[DFT (r2SCAN)] HfWO5 [I4mm] (remark: doubtful): hole mass (harmonic mean over directions) = 1.570 m_e
[DFT (PBE)] InAl3O6 [Cm], on the lattice of InGa3O6: hole mass (harmonic mean over directions) = 5.804 m_e